First-principles data

DFT-PBEsol predicts that the band of the C-C stretch of CH3 bonded to C (mixed with the N-C stretch of CH2 bonded to C and N; the lower in wavenumber of 2 such; one mode per cell) at the reacting site after the step (O)2Hf(NEtMe)2* + H2O → (O)2Hf(NEtMe)(OH)* + HNEtMe (earlier: Hf(NEtMe)4 binds at O-H and loses NEtMe as HNEtMe, then the grafted group loses NEtMe as HNEtMe to another O-H) on amorphous SiO2 with 4.1 OH per nm² (1.5 nm² cell) (remark: not checked against measurements; one small patch, and a learned potential made the glass; the product may have lower forms; rough, from few k-points) has an absolute IR intensity A per cell (E ∥ surface, both directions summed) of 21 km/mol.